Computed values

a free-standing (001) film of 6 cation layers cut from monoclinic (P21/c) HfO2, 2×1 cell, bare, doped with 1 Zr for Hf per 53 Å² cell, dopants in the second cation layer by r2SCAN on r2SCAN+rVV10 geometries (remark: the same calculation in r2SCAN+rVV10 missed its lab check) → segregation energy from the film's middle (negative if favorable) -0.014 eV per Zr